First-principles data

Cl in an interstitial site at the interface between ZrSi2(010) and the Si(001) substrate, areal density 1.69 × 10¹⁴ cm⁻² by r²SCAN (remark: another sort of site lies lower; the contact is strongly strained; a lone dopant may differ; an idealized interface; this method failed its lab check) => relative energy of an interstitial in bulk silicon (main interface site as zero) 2.73 eV, ΔE (main interface site → interfacial interstitial site) 0.00 eV, substitutional impurity energy on the silicon site in the second atomic plane of ZrSi2, referenced to the principal interface site -0.47 eV, energy change on moving the impurity from the main interface site to the Si site in the bulk of ZrSi2 0.55 eV, energy of an interstitial in bulk ZrSi2 relative to the main interface site 1.12 eV
P6/mmm YSi2(10-11) on P63/mmc PtSb(10-10) by r²SCAN+rVV10 => work of separation (WoS) 1.37 J m-2, shortest film–substrate distance 2.30 Å, junction contact potential -0.50 eV
PbTi0.25Hf0.75O3/Bi0.5La0.5ScO3 heterojunction, pseudomorphic on PbTi0.25Hf0.75O3(001) by a dielectric-dependent hybrid with spin–orbit coupling (remark: this method failed a lab check: barrier for electrons) => band offset CBM(La0.5Bi0.5ScO3) − CBM(PbHf0.75Ti0.25O3) 0.394 eV
Ti(0001) coating on ZrSi(210) by r²SCAN+rVV10 => equilibrium interface separation deq 1.93 Å
Bi2Te3(0001) on NiTiO3(0001) by r²SCAN+rVV10 => work of separation (WoS) 0.45 J m-2, shortest film–substrate distance 2.98 Å, interface dipole Δ -0.40 eV
TaNi3(010) on LaGa2(10-12) by r²SCAN+rVV10 => work of separation (WoS) 3.65 J m-2, shortest film–substrate distance 2.35 Å, junction contact potential 2.14 eV
largely disordered Pt3Zr/HfSiO4 interface, with 7 interfacial O atoms per nm² by r²SCAN (remark: a learned potential made the glass) => separated-electrode WF 5.110 eV
Mo(110) coating on α-cristobalite-structured SiO2(101) by r²SCAN+rVV10 => equilibrium interface separation deq 2.33 Å
SrNb2O6(010) on BP(110) by r²SCAN+rVV10 => work of separation (WoS) 1.07 J m-2, shortest film–substrate distance 1.41 Å, interface dipole Δ -1.71 eV
GaAs(110)/AlGaAs2(100) [zincblende (110)] heterojunction by r²SCAN+rVV10 with dielectric-dependent hybrid r²SCAN band edges (remark: not checked against measurements) => band offset VBM(GaAs) − VBM(AlGaAs2) 0.31 eV, band offset CBM(GaAs) − CBM(AlGaAs2) -0.20 eV [experiment: the interface of GaAs with Ga0.5Al0.5As: valence band offset 210 meV (GaAs's edge is the higher, deduced from modulation-doped p-channel heterojunction)]
crystalline Mo3Ir on amorphous Al2O3 with 7 O/nm² between them by r²SCAN (remark: a learned potential made the glass) => separated-electrode WF 5.402 eV, work of separation W_sep without relaxation 1.808 J m-2
TiN(001) coating on LaPO4(001) by r²SCAN+rVV10 with HSE06 band edges => ΦBn 2.07 eV
film of TaN on β-Ga2O3(001) by r²SCAN with HSE06 band edges (remark: this method failed its lab check) => ΦBn -0.03 eV, ΦBp 4.22 eV
TaNi3(100) contact to AlAs(110) by r²SCAN+rVV10 with HSE06 band edges (remark: this method failed a lab check: a barrier's change between two metals on one substrate) => ΦBn 0.80 eV, ΦBp 1.18 eV
Cu3Al(021) on Sb2TeSe2(0001) by r²SCAN+rVV10 (remark: this method failed a lab check: work of separation) => work of separation (WoS) 0.74 J m-2
LaPd5 on GaN(10-10) by r²SCAN => interface energy per unit area 0.73 J m-2
PtCoO2(0001) contact to Ta3N5(001) by r²SCAN+rVV10 with HSE06 band edges (remark: this method failed a lab check: a barrier's change between two metals on one substrate) => ΦBn 0.48 eV, ΦBp 1.75 eV
amorphous SiO2/largely crystalline HfO2 with an oxide layer of Pb by r²SCAN with HSE06's opening (remark: a learned potential made the glass) => computed band gap Eg of the slab 3.810 eV
film of NbNi3 on InAs(001) by r²SCAN => interface energy per unit area 0.79 J m-2
tin replacing silicon at the interface between ScSi(010) and Si(001), areal density 1.69 × 10¹⁴ cm⁻² by r²SCAN (remark: the Fermi level reaches a band edge; an idealized interface; this method failed its lab check) => change in n-type Schottky barrier height (doped − undoped) 0.00 eV
NbRu(111) on LaAsTe(001) by r²SCAN+rVV10 (remark: this method failed a lab check: work of separation) => work of separation (WoS) 2.57 J m-2
Im-3m W(100) on Pnnm CaCl2(010) by r²SCAN+rVV10 => shortest film–substrate distance 2.48 Å, interface dipole Δ 0.14 eV
film of TaNi3 on 6H-SiC(0001) by r²SCAN => interface energy per unit area 1.37 J m-2
MoS2/ZrS3 van der Waals heterostructure by r²SCAN+rVV10 with HSE06 band edges => band offset CBM(MoS2) − CBM(ZrS3) 0.437 eV